We ran r²SCAN ΔSCF on r²SCAN+rVV10 geometries on a Hf atom (bonded to 4 O, and to O of the surface) of intact adsorbed Hf(OEt)4 on silanol-terminated SiO₂ (α-cristobalite, (101) face) with 4.9 single ≡Si–OH sites per nm² (adsorption density 0.61 nm⁻²) (remark: its lab check passed, but had no case like this; its calibration, in a metal, may not carry over; at best metastable, as a reacted form is lower; less sure for a transition metal in a compound) and found that its binding energy Eb of the hafnium 4f7/2 level with respect to the vacuum level of the surface without adsorbates (calibrated to one measured line) is 21.52 eV. We ran RPBE//rev-vdW-DF2 on CH3 adsorbed on Al-terminated θ-CuAl2(001) precovered with 9.6 Cl per nm² (1.46 nm² cell) (remark: the same calculation in rev-vdW-DF2 missed its lab check on clean surfaces; the surface itself rearranges; an adsorbed state may be short-lived; the layer has a lower arrangement that the search missed; may include a further rebuilding of the surface) and found that its E_ads (negative if bound) is -1.35 eV and its shift in adsorption energy vs. the clean surface (positive if weaker) is 0.60 eV. We ran ωB97X-D3(BJ) on gaseous GaHEt (name: ethylhydridogallium) and found that its zero-point energy is 1.903 eV. When hydroxylated monoclinic HfO₂(1̄11), with 2.3 terminal OH and 2.3 bridging OH per nm², after replacing 0.8 OH per nm² by Br (1.31 nm² supercell) is calculated with r²SCAN+rVV10 (remark: from a provisional projection), the ⟨ICOHP⟩ of intact Hf–O back bonds, before modification, surface Hf sites taking up 1 added Br is -4.13 eV and the mean ICOHP per intact Hf–O back bond in the modified surface, surface Hf carrying 1 added Br is -4.41 eV. When the reaction Mo((CH3)3CN)2Cl2* → Mo((CH3)3CN)2Cl* + Cl* on Mo(110) is calculated with RPBE//rev-vdW-DF2 (remark: it probably has a faster way to split; an earlier saddle may be higher), the forward activation barrier from the adsorbed reactant is 0.56 eV and the transition-state energy relative to the gas-phase reactant is -1.76 eV. We ran PBEsol on r²SCAN geometries on the nickel interstitial (Niᵢ) in cubic Ta (tantalum) (No. 229) (remark: not checked against measurements) and found that its Ni defect formation energy (reference: elemental bulk Ni) is 2.69 eV. When polar orthorhombic HfO₂ (space group 29) with cation-site Lu at 12.5% and compensating O vacancies on 3.12% of the O sublattice (fully relaxed (zero stress), one Hf₂₈Lu₄O₆₂ SQS realization, single ferroelectric domain, Voigt axes 1 ∥ long lattice vector and 3 ∥ P counted from fluorite) is calculated with r2SCAN (remark: not checked against measurements), the stiffness coefficient C11 is 349 GPa, the stiffness coefficient C22 is 389 GPa, the stiffness coefficient C33 is 396 GPa, the stiffness coefficient C23 is 131 GPa, the stiffness coefficient C13 is 111 GPa and the stiffness coefficient C12 is 142 GPa. We ran r²SCAN on r²SCAN+rVV10 geometries on a surface Si atom (bonded to 3 Si, and to Cl of the adsorbate; 0.3 Å below the adsorbate-free surface's top heavy atom; one of 3 alike) beside reacted InCl3 (split into In (on Si) and 3 × Cl (on Si)) on pristine p(2×2)-reconstructed Si(100) with buckled dimers (adsorption density 0.85 nm⁻²) (remark: other products may be lower) and found that its ground-state Bader charge of Si is 0.59 e, its Bader charge of Si with the core hole (hole charge included) is -0.51 e and its spread of the Si 2p3/2 initial-state shifts across like atoms (highest minus lowest) is 0.48 eV. We ran PBE0-D3(BJ)//ωB97X-D3(BJ) on WO(OH)⁺ formation from gas-phase WO₂(OH) (e⁻ + WO₂(OH) → WO(OH)⁺ + O + 2e⁻) (remark: not checked against measurements) and found that its thermodynamic threshold energy at 0 K is 15.14 eV. We ran B3LYP-D4/C-PCM on the fourth transition state in the aqueous cleavage of the Sn-O bond of Sn(OH)3-OGa(OH)2(H2O) (a cluster model of an oxide of In, Ga, Zn or Sn, such as IGZO or ITO) by H3PO4 (3 further explicit waters, etchant at 1 mol/L, a path on which the metal first binds the new group; at this point: Sn-O breaks) and found that its Sn–O(leaving group) distance is 3.491 Å and its magnitude of the imaginary frequency ν‡ is 48 cm⁻¹. We ran PBEsol on r²SCAN+rVV10 geometries on a freestanding Ga₂O₃ membrane with (010) faces and 5 cation layers, taken from the β polymorph (C2/m) (Miller indices referred to a 12.2 × 3.0 × 5.8 Å cell, clean surface) (remark: not checked against measurements; it may have no barrier to the lower form; only metastable) and found that its surface energy (mean of both faces) is 1.56 J/m2, its energy relative to the bulk β (C2/m) phase is 673.8 meV per cation and its abs(E_vac(top face) − E_vac(bottom face)) is 0.73 eV. We ran PBEsol on YPdGa (Pnma) (r2SCAN structure, axes b < a < c) and found that its ballistic conductance per unit area across the (001) plane is 0.376 ×10¹⁵ S/m², its ballistic conductance per unit area across the (100) plane is 0.530 ×10¹⁵ S/m², its ballistic conductance per unit area across the (010) plane is 0.522 ×10¹⁵ S/m², its ballistic conductance per unit area across the (110) plane is 0.545 ×10¹⁵ S/m², its ballistic conductance per unit area across the (101) plane is 0.480 ×10¹⁵ S/m² and its ballistic conductance per unit area across the (011) plane is 0.490 ×10¹⁵ S/m².